Calculated properties

We ran r²SCAN+SOC on Zn4Sc3Si2 (space group No. 189) and found that its density of electronic states g(E) within roughly 0.2 eV on either side of the Fermi level is 0.343 states/eV per atom.
When Ag3W (space group No. 47) is calculated with HSE06, the density of electronic states g(E) within roughly 0.2 eV on either side of the Fermi level is 0.349 states/eV per atom, the average band velocity magnitude at EF is 6.150 10⁵ m/s, the polycrystalline shear modulus in the Voigt-Reuss-Hill approximation is 45.14 GPa, the E_VRH is 121.8 GPa, the isotropic Poisson ratio (VRH) is 0.348 and the polycrystalline longitudinal elastic wave velocity vl is 3.951 km s⁻¹.
We ran vdW-DF3-opt2 on Al3RhMg2 (space group No. 166) and found that its density of electronic states g(E) within roughly 0.2 eV on either side of the Fermi level is 0.331 states/eV per atom.
We ran MS-PBEl on InZr3 (space group No. 223) and found that its density of electronic states g(E) within roughly 0.2 eV on either side of the Fermi level is 1.100 states/eV per atom.
We ran HSE06+D3(BJ) on NbBrCl (space group P3m1) (on the lattice of VBrCl) (remark: doubtful: a missing or small moment may come from starting with too little spin, or none) and found that its density of electronic states g(E) within roughly 0.2 eV on either side of the Fermi level is 0.554 states/eV per atom and its average band velocity magnitude at EF is 5.289 10⁵ m/s.
We ran HSE12s+SOC on Hf2S (space group No. 194) (remark: doubtful) and found that its density of electronic states g(E) within roughly 0.2 eV on either side of the Fermi level is 0.363 states/eV per atom.
When AgCu6Si (space group P-6m2) is calculated with HSE06, the density of electronic states g(E) within roughly 0.2 eV on either side of the Fermi level is 0.216 states/eV per atom.
When Zn2Cu3Sr (space group No. 191) is calculated with HSE06, the density of electronic states g(E) within roughly 0.2 eV on either side of the Fermi level is 0.280 states/eV per atom.
When AgAuCa (space group No. 44) is calculated with PBEsol, the density of electronic states g(E) within roughly 0.2 eV on either side of the Fermi level is 0.345 states/eV per atom, the polycrystalline shear modulus in the Voigt-Reuss-Hill approximation is 18.24 GPa, the E_VRH is 50.35 GPa, the isotropic Poisson ratio (VRH) is 0.380, the polycrystalline longitudinal elastic wave velocity vl is 3.289 km s⁻¹ and the transverse sound velocity vt of the polycrystalline aggregate is 1.447 km s⁻¹.
We ran PBEsol on GaPtBa2 (space group No. 160) and found that its density of electronic states g(E) within roughly 0.2 eV on either side of the Fermi level is 1.016 states/eV per atom, its polycrystalline shear modulus in the Voigt-Reuss-Hill approximation is 6.64 GPa, its E_VRH is 17.73 GPa, its c11 is 50.37 GPa, its c12 is 28.66 GPa and its c13 is 6.36 GPa.
When Co2WB4 (space group No. 71) is calculated with HSE06, the density of electronic states g(E) within roughly 0.2 eV on either side of the Fermi level is 0.162 states/eV per atom.
When TiBaP2 (space group No. 166) (keeping the BaZrP2 lattice) is calculated with OFR2, the density of electronic states g(E) within roughly 0.2 eV on either side of the Fermi level is 0.238 states/eV per atom and the average band velocity magnitude at EF is 4.352 10⁵ m/s.
We ran SCAN+rVV10 on GaZnCu6 (space group No. 187) and found that its density of electronic states g(E) within roughly 0.2 eV on either side of the Fermi level is 0.271 states/eV per atom.
When D022 TaAl3 (space group I4/mmm) (+1.5% shear strain between [100] and [001]) is calculated with rSCAN, the density of electronic states g(E) within roughly 0.2 eV on either side of the Fermi level is 0.149 states/eV per atom, the elastic strain energy is 1.241 meV per atom and the shear stress τ is 1.699 GPa.
We ran PBEsol on LaCa2O3 (space group No. 164) and found that its density of electronic states g(E) within roughly 0.2 eV on either side of the Fermi level is 0.218 states/eV per atom, its polycrystalline shear modulus in the Voigt-Reuss-Hill approximation is 73.99 GPa, its E_VRH is 184.0 GPa, its c11 is 208.0 GPa, its c12 is 62.44 GPa and its c13 is 79.70 GPa.
We ran HSE06 on In2GaAsBi2 (space group Imm2) (on the lattice of In2GaAsSb2) and found that its density of electronic states g(E) within roughly 0.2 eV on either side of the Fermi level is 0.021 states/eV per atom.